DFT results

PBEsol run on (100)-oriented RhAg8 surface (No. 139), 8.5 Å thick film (remark: doubtful) finished: work function = 4.31 eV
r2SCAN run on (110)-oriented IrCoAl2 surface (No. 123), 10.3 Å thick film finished: work function = 5.00 eV
r2SCAN+D4 run on (001)-oriented Cu2In surface (No. 63), 6.4 Å thick film finished: work function = 4.44 eV
HSE06 run on (010)-oriented Mg2YAu surface (No. 63), 15.2 Å thick film finished: work function = 2.89 eV
HSEsol run on NbRuRhAl, (110)-oriented film, around 8 angstroms thick, outermost aluminum swapped out for copper finished: work function = 4.60 eV
HISS run on Pd2Al (I4/mmm), (110) surface, 14.5 Å film finished: work function = 4.67 eV
HISS run on Ru3Ir2NiAl2 (P4/mmm), (110) surface, 9.6 Å film finished: work function = 5.18 eV
BEEF-vdW run on (10-11)-oriented ScCr6Ge6 surface (No. 191), 11.5 Å thick film (remark: doubtful: the cells may be in different spin or electronic states, so their differences needn't come from the stated change) finished: work function = 4.72 eV
HSE06 run on Sc2Te, (100)-oriented film, around 8 angstroms thick, outermost scandium swapped out for indium finished: work function = 4.00 eV
r2SCAN run on tin arsenide, (10-10)-oriented film, with a thickness of about 10 Å finished: work function = 4.87 eV
r2SCAN run on (110)-oriented ordered Zr0.5Ti0.5Fe surface (No. 123), 10.7 Å thick film (remark: doubtful) finished: work function = 4.25 eV
HSE06 run on (100)-oriented ZrCu2Si2 surface (No. 139), 11.2 Å thick film finished: work function = 4.70 eV